Within r2SCAN, AlTaZn (P4/nmm) (at the lattice parameters of TaAuAl) is found to have a resistivity from phonons at 300 K (in the basal plane) of 21.24 μΩ cm, a resistivity from phonons at 300 K (along c) of 51.46 μΩ cm, an electron-phonon coupling constant λ of 0.562 and an electrons' mean free path at 300 K of 5.088 nm.
Within r2SCAN, Ga4InSb5 (R3m) (ε_biax = +2.4% in the (0001) plane) is found to have a lowest optical phonon at the zone centre (negative if imaginary) of 30.82 cm⁻¹.